Q: What does r²SCAN with HSE06 band edges give for a Cd vacancy (VCd) in CdCu2GeSe3S (space group Cm) (in the growth that favours it most)?
A: The formation energy E_f of the defect with charge 0 for a Fermi level at the top of the valence band is 1.91 eV, the formation energy E_f of the defect with charge -1 for a Fermi level at the top of the valence band is 1.95 eV and the formation energy E_f of the defect with charge -2 for a Fermi level at the top of the valence band is 2.12 eV.

Q: What does r²SCAN with HSE06 band edges give for Al at the Zr position (AlZr) in tetragonal strontium zirconium trioxide (in the growth that favours it most) (remark: The perfect crystal gains by a distortion that a defect or a carrier set off in another calculation, so it is probably unstable at 0 K, and these numbers are for the undistorted form)?
A: The formation energy E_f of the defect with charge +2 for a Fermi level at the top of the valence band is -0.30 eV, the formation energy E_f of the defect with charge +1 for a Fermi level at the top of the valence band is 0.62 eV, the formation energy E_f of the defect with charge 0 for a Fermi level at the top of the valence band is 1.59 eV and the formation energy E_f of the defect with charge -1 for a Fermi level at the top of the valence band is 2.80 eV.